Calculated properties

WMoCr(100) (P4/nmm), film 4.6 angstroms in thickness by DFT (PBEsol) (remark: doubtful) -> N(E) within ~0.2 eV of E_F 1.169 states/eV per atom
Pd2Au3Sn2 (C2/m), (010) surface, 7.0 Å film by HSE12s (remark: doubtful) -> N(E) within ~0.2 eV of E_F 0.319 states/eV per atom
Ba5ZnIn2(010) (Pbam), film 21.2 angstroms in thickness by SOGGA -> N(E) within ~0.2 eV of E_F 0.885 states/eV per atom
ZrTa8Nb2 (C2/m), (001) surface, 21.4 Å film by HSE06 hybrid DFT -> N(E) within ~0.2 eV of E_F 1.038 states/eV per atom
Au (Im-3m), (311) surface, 12.2 Å film by DFT-LDA -> N(E) within ~0.2 eV of E_F 0.285 states/eV per atom
BaAgSi (P63/mmc) by r2SCAN+SOC -> N(E) within ~0.2 eV of E_F 0.762 states/eV per atom
Nb2Ni2GeSi(010) (Pmc21), film 7.1 angstroms in thickness by r2SCAN+rVV10 -> N(E) within ~0.2 eV of E_F 0.901 states/eV per atom
TiTa(100) (Cmmm), film 4.6 angstroms in thickness by HSE12 (remark: doubtful) -> N(E) within ~0.2 eV of E_F 0.994 states/eV per atom
ScSe(11-20) (P-6m2), film 5.4 angstroms in thickness by HSE06 hybrid DFT -> N(E) within ~0.2 eV of E_F 0.472 states/eV per atom
Hf4C2AsTe(11-20) (P-6m2), film 5.1 angstroms in thickness by HSE12s -> N(E) within ~0.2 eV of E_F 0.505 states/eV per atom
Hf3Cu(110) (P4/mmm), film 11.0 angstroms in thickness by r2SCAN meta-GGA -> N(E) within ~0.2 eV of E_F 1.142 states/eV per atom
Cu2SnTe3(010) (Imm2), film 12.9 angstroms in thickness by DFT (PBEsol) -> N(E) within ~0.2 eV of E_F 0.090 states/eV per atom
IrGe4 (Ccce), (001) surface, 5.7 Å film by HSEsol -> N(E) within ~0.2 eV of E_F 0.349 states/eV per atom
Ta2Ni3Ge(10-10) (P63/mmc), film 12.6 angstroms in thickness by r2SCAN meta-GGA -> N(E) within ~0.2 eV of E_F 1.339 states/eV per atom
Ni2MnGa(100) (I4/mmm), film 3.7 angstroms in thickness by MS0 -> N(E) within ~0.2 eV of E_F 0.593 states/eV per atom, degree of spin polarisation around E_F -8.67 %, maximum spin magnetic moment on a single atom 4.143 μ_B
Zr4PdAu (P4/mmm) by r2SCAN+D3(BJ)-ATM -> N(E) within ~0.2 eV of E_F 0.533 states/eV per atom